Computed values

[optB86b-vdW] monoclinic Sb2TeS2 (P2/c): magnetic moment = 0.00 μB/atom